Calculated properties

[r2SCAN] substitutional Mo at the Σ5(210)[001] symmetric tilt grain boundary in fcc Cu, one Mo atom per 0.14 nm² of boundary, pulled along its normal at 0 K with the lateral lattice held, 30-site bicrystal 3.6 Å across at its narrowest with boundaries 12 Å apart, strain counted from the clean bicrystal's length (remark: not fully relaxed): largest void radius r_void to the nearest atomic center at ε = 27% = 2.7 angstrom, largest lateral slip between neighbouring atoms at 27% strain = 1.6 angstrom
[r2SCAN] the Σ3 (112)[1-10] symmetric tilt grain boundary in CsCl-type IrAl, pulled along its normal at 0 K with the lateral lattice held, 40-site bicrystal 4.2 Å across at its narrowest with boundaries 12 Å apart, 450 eV cutoff, strain counted from the clean bicrystal's length (remark: not fully relaxed): largest void radius r_void to the nearest atomic center at ε = 15% = 2.6 angstrom, largest lateral slip between neighbouring atoms at 15% strain = 1.6 angstrom